1. AuAg₂Sn₃ (#42): GGA-PBEsol density 10.05 g/cm³, mean distance to the nearest neighbour 2.837 Å, lattice constant a 5.544 Å, lattice constant b 9.605 Å, lattice constant c 9.544 Å, mean distance from the Sn site to its 15 nearest neighbours 3.310 Å
2. PdZn₃ (#187): GGA-PBEsol bulk modulus 114 GPa
3. PbFCl-type SrFBr: GGA-PBE (remark: doubtful) hole mass (harmonic mean over directions) 1.226 m_e
4. HfZr₂TiO₈ (#6), (001) plane strained biaxially by +3%, remaining dimensions unchanged: GGA-PBEsol calculated band gap 3.11 eV
5. CsRbMnCl₄ (#107), (110)-layered antiferromagnetic order: PBE0 largest spin moment on one atom 4.561 μB
6. YSc4Al2N7 (I4mm), -2.4% biaxial strain in the (100) plane, other dimensions held: GGA-PBE energy relative to the unstrained cell 20.46 meV/atom, mean in-plane stress, positive in tension -12.51 GPa
7. Rb₂Au₂I₅Cl (#8), (100) in-plane biaxial strain of -2%: r2SCAN meta-GGA volume 38.6 Å³ per atom
8. W₂Ir₃Co₃ (#38): PET-OMat-S (machine-learned potential) volume 13.4 Å³ per atom
9. Ba₂HgCuO₄ (#123): GGA-PBEsol density 6.938 g/cm³, mean distance to the nearest neighbour 2.150 Å, lattice constant a 3.871 Å, lattice constant c 9.626 Å, mean distance from the Cu site to its 4 nearest neighbours 1.936 Å; vs experiment: a = 3.885, c = 9.521 Å (Hg-1201)
10. Al2BN3 (P3m1): HSE06@PBE calculated band gap 5.73 eV
11. Hf₄ZrC₅ (#139), (001) in-plane biaxial strain of -1.5%: LDA (VWN) density of states within about 0.2 eV of the Fermi level 0.142 states/eV per atom
12. TaWSe₄ (#10): DFT-LDA density of states within about 0.2 eV of the Fermi level 0.499 states/eV per atom